First-principles data

Crystal  System  Theory  Remark  Result
the gas-phase protolysis MoO2Br2 + HI → MoO2BrI + HBr  -  ωB97M-V//ωB97X-D3(BJ)  this method missed its lab check on activation energies  ΔH‡ (298 K, singlet path, vs. separated reactants) 61.7 kJ/mol
the gas-phase reaction AlBr3 + H2O → AlBr2(OH) + HBr  -  r2SCAN-D4//PBE0-D3(BJ)  not checked against measurements; the saddle lies below the separated products; the reactants first form a complex; the barrier from the reactants' complex may be much higher  HTS − ΣH(separated reactants) at 298 K, one step -17.1 kJ/mol
gas-phase reaction MoF6 + Si(NH2)4 → Mo(NH2)F5 + SiF(NH2)3  second reactant: a molecular model of an amino group; surface modeled: silicon nitride  PW6B95-D3(BJ)//ωB97X-D3(BJ)  not checked against measurements  ΔH‡ (298 K, singlet path, vs. separated reactants) 8.7 kJ/mol
gas-phase formation of SiCl₃CH₃ and Al(CH₃)₂Cl from SiCl₄ and Al(CH₃)₃ via ligand exchange  -  r2SCAN-D4//ωB97X-D3(BJ)  not checked against measurements  ΔH‡ (298 K, singlet path, vs. separated reactants) 68.0 kJ/mol
the gas-phase reaction Zr(OMe)4 → ZrH(OMe)3 + HCHO  -  CCSD(T)//PBE0-D3(BJ)  not checked against measurements; the saddle lies below the separated products  one-step enthalpic barrier at 298 K 229.9 kJ/mol
oxygen-transfer redox reaction MoO₂Br₂(g) + CO(g) → MoOBr₂(g) + CO₂(g)  -  ωB97M-V//ωB97X-D3(BJ)  this method missed its lab check on activation energies  ΔH‡ (298 K, singlet path, vs. separated reactants) 129.5 kJ/mol
the gas-phase silylation NbCl5 + SiH4 → Nb(SiH3)Cl4 + HCl  -  PW6B95-D3(BJ)//ωB97X-D3(BJ)  not checked against measurements  ΔH‡ (298 K, singlet path, vs. separated reactants) 112.9 kJ/mol
gas-phase insertion Pt(MeCp)(CH3)3 + SiH2 → Pt(SiH2CH3)(MeCp)(CH3)2  -  r2SCAN-D4//ωB97X-D3(BJ)  the same calculation in ωB97M-V missed its lab check on activation energies; a lower saddle may exist  ΔH‡ (298 K, singlet path, vs. separated reactants) -29.0 kJ/mol
gas-phase reaction AlMe2(NHMe) → AlHMe2 + HN=CH2  -  r2SCAN-D4//PBE0-D3(BJ)  not checked against measurements; the saddle lies below the separated products  one-step enthalpic barrier at 298 K 151.1 kJ/mol
gas-phase reaction GaH2Br → GaH + HBr  -  CCSD(T)//PBE0-D3(BJ)  not checked against measurements  one-step enthalpic barrier at 298 K 210.1 kJ/mol
the gas-phase ligand exchange WF6 + Si2H6 → WHF5 + SiH3SiH2F  -  ωB97M-V//ωB97X-D3(BJ)  not checked against measurements  ΔH‡ (298 K, singlet path, vs. separated reactants) 111.4 kJ/mol
gas-phase reaction Sc(OiPr)3 + H2O → Sc(OH)(OiPr)2 + iPrOH  -  ωB97M(2)//PBE0-D3(BJ)  not checked against measurements; the saddle lies below the separated products; the reactants first form a complex; the barrier from the reactants' complex may be much higher  HTS − ΣH(separated reactants) at 298 K, one step -73.7 kJ/mol
gas-phase reaction NiI2 + H2 → NiHI + HI  -  ωB97M-V//PBE0-D3(BJ)  not checked against measurements; the saddle lies below the separated products; oxidative addition wasn't searched  HTS − ΣH(separated reactants) at 298 K, one step 124.0 kJ/mol; activation Gibbs energy ΔG‡ at 298 K and 1 bar for a single step, with separated reactants as the zero of energy 145 kJ/mol; activation Gibbs energy ΔG‡ at 500 K and 1 bar for a single step, with separated reactants as the zero of energy 159 kJ/mol; activation Gibbs energy ΔG‡ at 700 K and 1 bar for a single step, with separated reactants as the zero of energy 174 kJ/mol
gas-phase silylation reaction ZrCl₄ + SiHCl₃ → Zr(SiCl₃)Cl₃ + HCl  -  PW6B95-D3(BJ)//ωB97X-D3(BJ)  not checked against measurements; the saddle lies below the separated products  ΔH‡ (298 K, singlet path, vs. separated reactants) 180.1 kJ/mol
the gas-phase reaction MoH2Cp2 → MoCp2 + H2  -  PBE0-D3(BJ)//ωB97M-V  the same calculation in ωB97M-V missed its lab check on main-group barriers; a bond opens before this saddle, over an unknown barrier; the products need a change of spin  enthalpy barrier at 298 K for one step 151.0 kJ/mol
gas-phase reaction PMe3 + NH3 → PMe2(NH2) + CH4  -  CCSD(T)//PBE0-D3(BJ)  not checked against measurements; the barrier from the reactants' complex may be much higher  HTS − ΣH(separated reactants) at 298 K, one step 289.7 kJ/mol
gas-phase reaction Mo(NMe2)4 + HF → MoF(NMe2)3 + HNMe2  -  ωB97M-V  not checked against measurements; the reactants first form a complex; a lower saddle may have been missed; the barrier from the reactants' complex may be much higher  HTS − ΣH(separated reactants) at 298 K, one step -43.3 kJ/mol; activation Gibbs energy ΔG‡ at 298 K and 1 bar for a single step, with separated reactants as the zero of energy 0.0 kJ/mol; activation Gibbs energy ΔG‡ at 500 K and 1 bar for a single step, with separated reactants as the zero of energy 30 kJ/mol; activation Gibbs energy ΔG‡ at 700 K and 1 bar for a single step, with separated reactants as the zero of energy 59 kJ/mol; S(TS) − ΣS(separated reactants) at 298 K and 1 bar, one step -147 J/(mol K)
gas-phase reaction Hf(NEtMe)4 → HfH(NEtMe)3 + MeN=CHMe  -  ωB97M(2)//PBE0-D3(BJ)  not checked against measurements; the saddle lies below the separated products  one-step enthalpic barrier at 298 K 163.0 kJ/mol
gas-phase reaction Ru(chd)(CO)2 + Si(OH)2(OSiH3)2 → RuH(OSi(OH)(OSiH3)2)(chd)(CO)2  second reactant: a molecular model of a geminal silanol; surface modeled: silica; chd: 1,3-cyclohexadiene  PW6B95-D3(BJ)//ωB97X-D3(BJ)  not checked against measurements  ΔH‡ (298 K, singlet path, vs. separated reactants) 66.2 kJ/mol
gas-phase reaction TaHI4 → TaI3 + HI  -  r2SCAN-D4//ωB97M-V  not checked against measurements; the saddle lies below the separated products; the products need a change of spin  one-step enthalpic barrier at 298 K 211.1 kJ/mol
gas-phase reaction GeBr4 + NH3 → GeBr3(NH2) + HBr  -  PBE0-D3(BJ)  not checked against measurements; the barrier from the reactants' complex may be much higher  HTS − ΣH(separated reactants) at 298 K, one step 58.8 kJ/mol; S(TS) − ΣS(separated reactants) at 298 K and 1 bar, one step -143 J/(mol K)
gas-phase reaction Hf(CH3O)3Cp + C6H5OH → Hf(OC6H5)(CH3O)3 + CpH  second reactant: a molecular model of a phenolic hydroxyl; surface modeled: an oxidised carbon mask, or a resist  PBE0-D3(BJ)//ωB97X-D3(BJ)  not checked against measurements; part of the path wasn't followed, so the barrier may be higher  ΔH‡ (298 K, singlet path, vs. separated reactants) 45.1 kJ/mol
the gas-phase ligand exchange Pt(MeCp)(CH3)3 + Si2H6 → PtH(MeCp)(CH3)2 + CH3SiH2SiH3  -  PBE0-D3(BJ)//ωB97X-D3(BJ)  not checked against measurements; part of the path wasn't followed, so the barrier may be higher  ΔH‡ (298 K, singlet path, vs. separated reactants) 114.9 kJ/mol
gas-phase reaction TiCl3(NHEt) → TiHCl3 + HN=CHMe  -  CCSD(T)//PBE0-D3(BJ)  not checked against measurements; the saddle lies below the separated products  one-step enthalpic barrier at 298 K 186.6 kJ/mol